Calculated properties

- reaction Ru(dmbd)(CO)3(g) + 15/2 O2(g) → Ru(s) + 9 CO2(g) + 5 H2(g), dmbd: 2,3-dimethylbutadiene: ωB97M(2) with measured sublimation enthalpies (remark: the same calculation in ωB97M-V missed its lab check) ΔrH(298 K) -30.89 eV
- the reaction Ir(CH2CHCHCH2)Cp(g) + 47/2 O3(g) → Ir(s) + 9 CO2(g) + 47/2 O2(g) + 11/2 H2O(g): ωB97M(2) with measured sublimation enthalpies (remark: the same calculation in ωB97M-V missed its lab check) ΔrH(298 K) -95.18 eV
- reaction 2 RuCp2(g) + 3 SiH2I2(g) → Ru2Si3(s) + 10 C2H2(g) + 3 H2(g) + 3 I2(g): ωB97M-V with measured sublimation enthalpies and rev-vdW-DF2's formation energy of the solid (remark: this method missed its lab check) ΔrH(298 K) 20.20 eV
- the reaction Ir(CH2CHCH2)3(g) + AlH3(N(CH3)3)(g) → IrAl(s) + 11/2 C2H4(g) + HCN(g) + 2 H2(g): ωB97M(2) with measured sublimation enthalpies and rev-vdW-DF2's formation energy of the solid (remark: the same calculation in ωB97M-V missed its lab check) ΔrH(298 K) 1.35 eV
- reaction TaBr5(g) + Si2Cl6(g) + 11/2 H2(g) → TaSi2(s) + 5 HBr(g) + 6 HCl(g): ωB97M(2) with measured sublimation enthalpies and rev-vdW-DF2's formation energy of the solid (remark: the same calculation in ωB97M-V missed its lab check) ΔrH(298 K) 6.57 eV
- reaction MoF5(g) + 5/4 N2H4(g) → Mo(s) + 5/4 N2(g) + 5 HF(g): CCSD(T) with measured sublimation enthalpies ΔrH(298 K) -2.34 eV
- reaction 1/2 [RhCl(CO)2]2(g) + HCHO(g) → Rh(s) + 3 CO(g) + 1/2 H2(g) + HCl(g): ωB97M-V with measured sublimation enthalpies (remark: this method missed its lab check) ΔrH(298 K) 0.55 eV
- reaction Ru(acac)3(g) + 1/3 Si3H8(g) → RuSi(s) + 17/6 CH3CHO(g) + 37/12 C2H4(g) + 19/6 CO(g), acac: acetylacetonate: ωB97M(2) with measured sublimation enthalpies and rev-vdW-DF2's formation energy of the solid (remark: the same calculation in ωB97M-V missed its lab check) ΔrH(298 K) 2.90 eV